Simulation summary

According to r2SCAN+rVV10 shifted to the HSE06 gap, C15H17NO2 (space group P-1) has a n(0) of 1.77, an ε_inf of 3.13, a n(589 nm) of 1.82, a long-wavelength birefringence of 0.243, a Δn(589 nm) of 0.284 and an Abbe number of 21.
According to r2SCAN shifted to the HSE06 gap, BiAlO3 (space group Pnma) has a n(0) of 2.40, an ε_inf of 5.77, a n(589 nm) of 2.50, a long-wavelength birefringence of 0.027, a Δn(589 nm) of 0.036 and an Abbe number of 19.